| formula | symmetry | theory | formation energy [eV per atom] |
|---|---|---|---|
| CsKTe | P4/nmm | HSE06+D3 | -1.20 |
| Ga2FeMn | P4/mmm | r2SCAN+rVV10 | -0.20 |